solid Ni(tmeda)(acac)2, molecular crystal, space group Pc, 2 formula units per primitive cell / rev-vdW-DF2 / mean Ni-O bond length: 2.032 angstrom / mean Ni-N bond length: 2.181 angstrom / shortest intermolecular carbon–hydrogen contact distance: 2.68 angstrom / smallest intermolecular H–H separation: 2.12 angstrom / smallest intermolecular C–C separation: 3.48 angstrom
initially bare Mo(110), after adsorbing 7.2 S per nm², reaction H2S(g) → S(surface) + H2(g), 0.84 nm² cell / RPBE//r2SCAN+rVV10 (remark: r2SCAN+rVV10 missed its lab check) / average reaction energy from zero to this coverage: -2.35 eV
polar o-phase (Pca21) ZrO2 (010) film with 6 layers of metal ions and vacuum on both sides, polar axis c, with 3 H2O taken up on each face per 27 Å² cell / one-shot HSE06 on r2SCAN+rVV10 orbitals and geometries (remark: the same calculation in r2SCAN+rVV10 missed its lab check) / E_surf (mean of both faces, relative to the crystal and free H2O at 0 K): -0.3 J/m^2 / total-energy change on adsorption per H2O added to the pristine slab (negative if stabilizing): -1.155 eV
Mo on the Se sublattice in 2D Janus MoSSe (2H, free-standing monolayer) / dielectric-dependent range-separated hybrid r2SCAN (remark: such values missed their lab check) / (+1/0) donor level above the valence band: 0.83 eV / (+1/0) donor level below the conduction band: 1.77 eV / Fermi-level position of the +1/0 charge-state transition, with the vacuum level as zero: -5.51 eV / (0/-1) acceptor level above the valence band: 1.79 eV / (0/-1) acceptor level below the conduction band: 0.81 eV / Fermi-level position of the 0/-1 charge-state transition, with the vacuum level as zero: -4.55 eV
adsorbed SiHF3 on Ni/Si-terminated NiSi(111) / RPBE//rev-vdW-DF2 (remark: the same calculation in rev-vdW-DF2 missed its lab check) / energy of adsorption (negative = exothermic): 0.09 eV / E_form (ref. HF(g), SiH4(g), H2(g)): -3.43 eV
slab of Si(111) whose top-layer atoms are each capped with one H, etch step (*Si)3Si• + CH2F2(g) → (*Si)3SiF + CH2F(g) (the dangling bond taking F from CH2F2), 1.15 nm² cell / r2SCAN+rVV10 / interatomic distance between the newly bonded Si and F atoms in the product: 1.62 angstrom
otherwise H-covered 4H-SiC(000-1) with bilayer steps, reaction SiH2(g) → SiH2* (addition to dangling bonds; the Si atom bridges the two sites) at two neighbouring atoms of a step's edge (bare Si and bare Si), 2.62 nm² cell / r2SCAN+rVV10 (remark: a structure isn't fully relaxed; its electronic state is in doubt; one of the step's bonds has already formed) / ZPE correction to the adsorption energy of the unreacted adsorbed state: 0.12 eV
gas-phase reaction Al(CH3)2Cl + HCl → Al(CH3)Cl2 + CH4 / r2SCAN-D4//ωB97X-D3(BJ) (remark: the same calculation in ωB97M-V missed its lab check on activation energies) / enthalpic barrier at 298 K from infinitely separated reactants along the singlet reaction path: -13.9 kJ/mol
single Ta adatom on Ru(0001), with a quarter layer of O in hcp hollows (2×2), including any reaction with the surface / RPBE (remark: the same calculation in r2SCAN+rVV10 missed its lab check; it reacts with the surface, and a lower structure may well be missing) / Eb = E_slab + E_atom − E_slab+atom: 8.10 eV
borophosphosilicate glass with three B and two P to 14 Si (modelled as Si28B6P4O75), one NO molecule, at one cell's bottleneck, in a ring of 5 Si, 1 B, 1 P and 7 O atoms, centred 2.21 Å from the nearest atom of the undisturbed glass, closest contact N to B 2.52 Å, at the transition state / r2SCAN+rVV10 (remark: the glass is a bond-switching model; the search can miss sites where the gas takes an electron or reacts) / net molecular charge (Bader): -0.01 e / molecular spin population as a fraction of that of the isolated molecule: 0.96 / bond length r of the molecule: 1.164 angstrom / largest single-atom displacement of the glass network: 0.44 angstrom / glass strain energy: 0.27 eV
the aqueous cleavage of the Hf-O bond of Hf(OH)3-OTi(OH)3 (a cluster model of doped or mixed HfO2) by HF with H3O⁺, 3 further explicit waters, etchant at 1 mol/L, its parts already together, a path on which the metal first binds the new group / ωB97M-V/C-PCM//B3LYP-D4 (remark: this method missed its lab check; includes the metal's uptake of water; the metal may hold too few waters; forms with a further bridge, which can be much lower, were left out) / relative Gibbs energy of the pre-reactive complex (25 °C, separated reactants as zero): -118.3 kJ/mol / ΔG‡(TS1) vs. separated reactants (Hf–F formation, 25 °C): -70.9 kJ/mol / Gibbs free energy of the first intermediate (bond intact, new non-water ligand on the metal) relative to the separated reactants at 25 °C: -151.8 kJ/mol / G_rel of intermediate 2 after coordination of a new non-water ligand to the metal and before bond cleavage (25 °C, reference: separated reactants): -93.7 kJ/mol / relative Gibbs energy of the post-reaction complex (25 °C, separated reactants as zero): -103.2 kJ/mol
bare Co(0001), bis(cyclopentadienyl)cobalt adsorbed on a full inhibitor layer of bis(dimethylamino)dimethylsilane (bound by SiMe2(NMe2)2 → SiC6H17N2* + ½ H2; 0.7 per nm²), 1.47 nm² cell / r2SCAN+rVV10 / minimum H(molecule)–Co(surface) distance: 2.73 angstrom / height of the precursor Co atom above the topmost heavy atom of the undisturbed layer: 0.0 angstrom / total Bader charge of the adsorbed molecule: 0.34 e
gaseous CoCl2(py)⁻, triplet, anion of: dichloro(pyridine)cobalt / ωB97X-D3(BJ) / Hirshfeld charge on Co: -0.06 e / Hirshfeld (stockholder) charge of each Cl atom: -0.47 e / Hirshfeld charge on the pyridine ligand: 0.00 e / unpaired spin population on cobalt from Hirshfeld analysis: 1.93 / Hirshfeld spin population per Cl atom: 0.04 / Hirshfeld spin population on the pyridine ligand: 0.00
Mg single atom + V_S(top) + V_S(bottom), nearest pair, in free-standing 1T-ZrS2 monolayer / HSE06+rVV10 on r2SCAN+rVV10 geometries (remark: the same calculation in r2SCAN+rVV10 missed its lab check; the empty opening is metastable) / adsorption energy at the most stable site, relative to the isolated atom (positive = bound): 1.62 eV / penetration transition-state energy vs. free atom: -0.25 eV / energy relative to an adatom on the pristine sheet at its deepest site: 0.03 eV / energy relative to an adatom on the pristine sheet at the transition state for passing through: 1.40 eV
an adatom of Sb on free-standing monolayer 1T-SnSe2 / DFT-HSE06 (remark: such sites, shapes and spins missed their lab check) / height of antimony above the surface atomic plane of the 2D layer (charge state +1): 0.69 angstrom / Bader net charge on antimony in charge state +1: 0.78 e / total spin moment, charge state -1: 0.0 μ_B / dNN(Sb–Se), q = -1: 2.55 angstrom / height of antimony above the surface atomic plane of the 2D layer (charge state -1): 1.54 angstrom / Bader net charge on antimony in charge state -1: 0.82 e
amorphous InGaZnO_x (In/Ga/Zn molar ratio 5/1/3), Ga atom (bonded to 4 O; 2.64 Å from the defect) at interstitial H (charge -1; as H on metal; nearest metals In at 1.8 Å, Ga at 2.0 Å, Ga at 2.6 Å, Zn at 2.8 Å and In at 3.4 Å) / HSE06 on r2SCAN geometries (remark: such values missed their lab check; a learned potential made the glass; usually not the lowest form at this charge) / ⁷¹Ga NMR quadrupolar coupling parameter C_Q: -11.4 MHz
AlN (wurtzite), Ga content 8.33% and Lu content 8.33% of cation sites, stress-free, one quasi-random Al40Ga4Lu4N48 cell, single domain / r2SCAN+rVV10 (remark: this method missed its lab check) / d33: 6.3 pm/V / d31: -2.6 pm/V / d15: -3.1 pm/V / piezoelectric strain coefficient d33,f of a laterally clamped film, along c: 4.56 pm/V
gallium(III) nitride in P6_3mc, #186, wurtzite structure, under a constant hydrostatic tension of 2 GPa, in tension along [2-1-10], other stresses relaxed, stress and strain counted from the hydrostatic state / DFT-r2SCAN / ΔV/V0 at 30% tensile strain: 7.4 %
organosilicate glass (SiCOH) with CH3/Si = 2/3 (Si27C18O45H54 model), one Xe atom, at one cell's bottleneck, centred 2.39 Å from the nearest atom of the undisturbed glass, closest contact Xe to H 2.91 Å, at the transition state / r2SCAN+rVV10 (remark: the glass is a bond-switching model) / xenon partial charge from Bader analysis: 0.04 e / largest single-atom displacement of the glass network: 1.37 angstrom / glass strain energy: 0.39 eV
the reaction Rh(cyclo[C(CHCH3)CHCHCHCH])* → Rh* + cyclo[C(CHCH3)CHCHCHCH]* on Rh(211) / rev-vdW-DF2 (remark: this method puts whole depositions too far uphill) / ΔE of reaction with adsorbates at infinite separation: 0.10 eV
m-hafnium dioxide, C replacing O neighboring Si replacing Hf, charge +2, on the O site with 3 Hf at 2.04 to 2.14 Å / DFT-r2SCAN (remark: such values missed their lab check) / O 1s binding energy shift relative to defect-free bulk in the initial-state approximation (single atom 1.9 Å from the defect centre): 1.55 eV / O 1s binding energy shift relative to defect-free bulk in the initial-state approximation (single atom 2.0 Å from the defect centre): 1.17 eV / O 1s binding energy shift relative to defect-free bulk in the initial-state approximation (single atom 2.3 Å from the defect centre): 0.70 eV / O 1s binding energy shift relative to defect-free bulk in the initial-state approximation (single atom 2.4 Å from the defect centre): 0.79 eV / O 1s binding energy shift relative to defect-free bulk in the initial-state approximation (single atom 2.7 Å from the defect centre): 0.74 eV / O 1s binding energy shift relative to defect-free bulk in the initial-state approximation (single atom 2.8 Å from the defect centre): 0.77 eV
anatase titania in I4_1/amd, #141, Al replacing Ti neighboring a missing O atom, charge +2, spin 1/2, about C1 symmetry, nucleus: Al with 5 O at 1.77 to 1.86 Å, part of the defect, 5.69 Å from the atom with the most spin / DFT-HSE06 (remark: the defect's images may have set the spin's place; the isotropic part lacks core polarization) / principal ²⁷Al hyperfine coupling of smallest magnitude: 0.01 MHz / aluminum-27 A-tensor principal value ranked second by magnitude: -0.24 MHz / largest-magnitude principal value of the ²⁷Al hyperfine tensor: -0.25 MHz
Ga2O3 in the amorphous state, O atom (bonded to 3 Ga; 2.91 Å from the defect) at an O vacancy holding one H (charge -1; as H on metal; the missing O was bonded to 3 Ga; nearest metals Ga at 1.7 Å, Ga at 1.8 Å, Ga at 2.5 Å, Ga at 3.0 Å and Ga at 3.7 Å) / DFT-r2SCAN (remark: such values missed their lab check; a learned potential made the glass; metals trap two of the electrons, and in HSE06 such forms are almost never as stable as charge +1) / C_Q (e²qQ/h) of ¹⁷O: 6.36 MHz / asymmetry parameter η of the electric field gradient tensor: 0.13
tetragonal (P42/nmc) ZrO2 with V on 12.5% of the cation sites and N on 6.25% of the anion sites, stress-free, one quasi-random Zr28V4O60N4 cell / r2SCAN+rVV10 (remark: the tetragonal cell is distorted, and is tetragonal only on average) / mean Bader charge on V atoms: 2.21 e / mean Bader charge on Zr atoms: 2.69 e / mean Bader charge on O atoms: -1.32 e / mean Bader charge on N atoms: -1.28 e